First-principles data

At the DFT (r2SCAN) level, BaPd4Ge4(001) surface in I4/m (thickness t = 7.2 Å) shows a γ_surf of 0.76 J m⁻².
According to DFT (r2SCAN), the (110) surface of TaCo in Cmcm (8.5 Å film) has a γ_surf of 2.78 J m⁻².
According to DFT (LDA), the (10-11) surface of RaSb2O6 in P-31m (11.0 Å film) (remark: doubtful: it includes the strain energy of another functional's geometry) has a γ_surf of 0.94 J m⁻².
At the hybrid DFT (HSE06) level, the (10-10) surface of ZrMoN2 in P31m (6.0 Å film) (remark: doubtful: it includes the strain energy of another functional's geometry) shows a γ_surf of 3.18 J m⁻².
According to PBEsol+SOC, the (001) surface of CoVO4 in C2/m (5.9 Å film) (remark: doubtful: it includes the strain energy of another functional's geometry) has a γ_surf of 0.84 J m⁻².
According to hybrid DFT (HSE06), TaRuSi(010) surface in P21/m (thickness t = 5.6 Å) (remark: doubtful: it includes the strain energy of another functional's geometry) has a γ_surf of 3.04 J m⁻².
At the SevenNet-0 (machine-learned potential) level, the (110) surface of MgZr2Au3 in P4/mmm (8.7 Å film) shows a γ_surf of 0.97 J m⁻².
At the DFT (r2SCAN) level, the (100) surface of CePdAl3 in I4mm (6.4 Å film) shows a γ_surf of 1.49 J m⁻².
At the r2SCAN+SOC level, Sc6PtTe2(10-10) surface in P-62m (thickness t = 20.1 Å) (remark: doubtful: it includes the strain energy of another functional's geometry) shows a γ_surf of 0.84 J m⁻².
According to SCAN+rVV10, the (110) surface of Ti3Al7 in C2/m (11.2 Å film) (remark: doubtful: it includes the strain energy of another functional's geometry) has a γ_surf of 1.99 J m⁻².
According to DFT (LDA), InAlSe2(010) surface in Cc (thickness t = 4.3 Å) (remark: doubtful: it includes the strain energy of another functional's geometry) has a γ_surf of 0.51 J m⁻².
According to DFT (PBEsol), Hf3PTe3(010) surface in P21/m (thickness t = 5.7 Å) has a γ_surf of 1.10 J m⁻².